CsPbSb (space group Imm2), temperature: 600, doping: 20 by DFT-r2SCAN -> transport effective mass of electrons for n = 10²⁰ cm⁻³ at 600 K 0.76 mₑ, n-type Fermi surface complexity factor N_v*K* at 10²⁰ cm⁻³ and 600 K 6.1, maximum n-type power factor along the best axis at 600 K (τ = 10 fs) 104.3 μW/(cm K²), conductivity effective mass at a hole concentration of 10²⁰ cm⁻³ and 600 K 0.44 mₑ, complexity factor (p-type, 10²⁰ carriers/cm³, 600 K) 6.8, maximum p-type power factor along the best axis at 600 K (τ = 10 fs) 144.4 μW/(cm K²)